Computed values

We ran r2SCAN on Ca4AgZn in P4/mmm and found that its field gradient Vzz (Ag) is -1.53 ×10²¹ V/m², its field gradient's asymmetry (Ag) is 0.00, its field gradient Vzz (Zn) is 0.16 ×10²¹ V/m², its field gradient's asymmetry (Zn) is 0.00, its quadrupole coupling size (Zn) is 0.479 MHz and its highest NQR line (Zn) is 0.144 MHz.